| Crystal | Space group | Method | Atomic volume [Å³/atom] |
|---|---|---|---|
| LiCdInTe$_{2}$Se | P1, no. 1 | r²SCAN | 31.5 |
| Al$_{5}$N$_{2}$PSbAs | Cm, no. 8 | GGA-PBEsol | 16.4 |
| Hf4AgPd3Cu4 | I4mm | r²SCAN | 16.1 |
| Au3Ag2 | I4/mmm | r²SCAN | 17.4 |